{"compound": "pyrite-type PbO₂", "system": "-1% (001) biaxial strain", "method": "MACE-MPA-0 (machine-learned potential)", "E_strain [meV per atom]": 1.865, "mean in-plane normal stress in the tension-positive convention [GPa]": -2.225}
{"compound": "MnCo₂Fe₉", "space_group": "No. 123", "method": "HSE06", "remark": "doubtful: the cell isn't fully relaxed", "formation energy [eV atom⁻¹]": 0.0}
{"compound": "ordered Mg₀.₂₅Cd₀.₇₅Te", "space_group": "No. 121", "system": "+1.5% (110) biaxial strain", "method": "HSE06", "electron effective mass [m_e]": 0.12}
{"compound": "KAuSe₂O₈", "space_group": "No. 2", "method": "MACE-MPA-0 (machine-learned potential)", "incompressibility [GPa]": 14}
{"compound": "Cd₃SbCl₃", "space_group": "No. 221", "method": "PBEsol", "Voigt-Reuss-Hill Poisson ratio ν_VRH": 0.324, "polycrystalline longitudinal sound velocity [km s⁻¹]": 3.872, "transverse sound velocity vt of the polycrystalline aggregate [km s⁻¹]": 1.975, "Debye temperature (elastic) [K]": 224.0}
{"compound": "Al₄N₃P", "space_group": "No. 8", "method": "LDA", "formation energy [eV atom⁻¹]": -1.1}
{"compound": "cubic SrNbO₃", "system": "+0.8% (111) biaxial strain", "method": "TM", "DOS within ~0.2 eV of EF [states/eV per atom]": 0.250, "E_strain [meV per atom]": 1.215, "mean in-plane normal stress in the tension-positive convention [GPa]": 2.017}
{"compound": "V₃Nb₃Ge₂Si", "space_group": "No. 189", "system": "at p = 20 GPa", "method": "PBEsol", "lattice constant a [Å]": 6.607, "lattice constant c [Å]": 3.248, "crystal density [g cm⁻³]": 8.181, "⟨dNN⟩ [Å]": 2.460, "d_min(V–first shell) [Å]": 2.340, "distance from vanadium to the furthest atom in its first coordination sphere [Å]": 2.918}
{"compound": "NbS", "space_group": "No. 129", "method": "HSE06", "DOS within ~0.2 eV of EF [states/eV per atom]": 0.431}
{"compound": "Hf₂N", "space_group": "No. 141", "system": "uniaxial ε_[110] = +2.4%, ε⊥ = 0", "method": "PBEsol", "DOS within ~0.2 eV of EF [states/eV per atom]": 0.437, "E_strain [meV per atom]": 8.464, "axial stress under uniaxial loading (tensile positive) [GPa]": 7.357}
{"compound": "GeZrO₃", "space_group": "No. 221", "method": "HSEsol", "calculated direct gap Eg,dir [eV]": 2.785, "median optical excitation energy [eV]": 5.559}
{"compound": "Tl₂S₅", "space_group": "No. 12", "method": "r2SCAN", "electron effective mass [m_e]": 0.29}
{"compound": "LiTiNO", "space_group": "No. 59", "method": "PBEsol", "transverse sound velocity vt of the polycrystalline aggregate [km s⁻¹]": 5.335, "Debye temperature (elastic) [K]": 844.7}
{"compound": "C6H12Te2", "space_group": "P-1", "method": "r2SCAN", "directionally averaged hole effective mass (harmonic mean) [m_e]": 2.736}
{"compound": "ordered In₀.₈Al₀.₂P₀.₈As₀.₂", "space_group": "No. 160", "system": "+2% (112̄0) biaxial strain", "method": "HSE06", "calculated E_gap [eV]": 1.0}
{"compound": "Sc₄Co₂NiZn", "space_group": "No. 166", "system": "uniaxially strained by +3% along [11̄00]", "method": "r2SCAN", "calculated E_gap [eV]": 0.0}
{"compound": "Ti₃C₂As", "space_group": "No. 194", "system": "-1% (101̄0) biaxial strain", "method": "PBEsol", "V/N [Å³ per atom]": 12}
{"compound": "AlSiO₃", "space_group": "No. 162", "system": "+1% (0001) biaxial strain", "method": "QSGW", "calculated direct gap Eg,dir [eV]": 9.308}
{"compound": "Al₅N₃PAs", "space_group": "No. 160", "method": "PBEsol", "DOS within ~0.2 eV of EF [states/eV per atom]": 0.174}
{"compound": "LaAlO₃", "space_group": "No. 221", "system": "in the LaGaO₃ lattice", "measured": "unstrained LaAlO3 (phase not stated): refractive index = 4.98 (at 299792 nm, at 1 THz)", "method": "PBEsol", "strong optical absorption onset E_onset at 10 μm⁻¹ [eV]": 4.337, "power reflection coefficient at 589 nm [%]": 15.51, "n at 589 nm": 2.300, "extinction coefficient at 589 nm": 0.000, "n at 193 nm": 2.887, "extinction coefficient at 193 nm": 0.895}
{"compound": "Xe", "space_group": "No. 229", "method": "rVV10", "energy relative to the face-centred cubic (fcc) structure [meV per atom]": 10.72}
{"compound": "Zr₆CuBi₂", "space_group": "No. 189", "method": "PBEsol", "remark": "without LO-TO splitting", "top zone-centre optical mode [cm-1]": 217}
{"compound": "Pt₂Zn₄GaSi", "space_group": "No. 187", "method": "PBEsol", "DOS within ~0.4 eV of EF [states/eV per atom]": 0.177}
{"compound": "Ca₄Sn₂S₃O₅", "space_group": "No. 6", "system": "+1% (001) biaxial strain", "method": "PBEsol", "remark": "doubtful", "directionally averaged hole effective mass (harmonic mean) [m_e]": 0.780}
{"compound": "Au3In2", "space_group": "P-3m1", "method": "PBEsol", "V/N [Å³ per atom]": 21}
{"compound": "MoRh₆Sn", "space_group": "No. 123", "system": "+2% (001) biaxial strain, out-of-plane dimension fixed", "method": "r2SCAN", "⟨dNN⟩ [Å]": 2.721, "d_min(Mo–first shell) [Å]": 2.696, "distance from molybdenum to the furthest atom in its first coordination sphere [Å]": 2.794}
{"compound": "Sc2Hg3Sb4", "space_group": "P-43m", "system": "+2.4% uniaxial strain along [110]", "method": "HSE06", "calculated E_gap [eV]": 0.9}
{"compound": "L12 AlCo₃", "method": "PBEsol", "lattice constant a [Å]": 3.529}
{"compound": "GeC", "space_group": "P3m1", "system": "at 5 GPa", "method": "PET-OMat-S (machine-learned potential)", "V/N [Å³ per atom]": 12}
{"compound": "Fr₃HBr₂", "space_group": "No. 164", "method": "HSE06", "incompressibility [GPa]": 9}
{"compound": "YbPt₅", "space_group": "No. 8", "method": "r2SCAN", "DOS within ~0.2 eV of EF [states/eV per atom]": 0.774}
{"compound": "Ag₂BiGaSe₄", "space_group": "No. 2", "system": "P1̄ ordering", "method": "r2SCAN", "V/N [Å³ per atom]": 27}